Simulation summary

Crystal; Symmetry; System; measured; Theory; Result
orthorhombic TiTaSiGe; No. 25; -; -; PET-OMAD-S (machine-learned potential); "G_Hill 66.79 GPa; E_Hill 174.5 GPa"
orthorhombic Ti8CN7; No. 65; +1% (001) biaxial strain; -; DFT-PBE; average volume per atom 10 Å³/atom
orthorhombic HfWTi2O8; No. 65; ε_[100] = -2%, uniaxial; -; PET-OMat-S (machine-learned potential); "strain energy 6.248 meV per atom; uniaxial tensile stress (negative in compression) -8.782 GPa"
SnO2; P42/nmc; -; SnO2 (P42/mnm): band gap = 3.5 eV (n-type electrode); DFT-HSE06; calculated smallest valence-to-conduction band gap at the same k-point 2.684 eV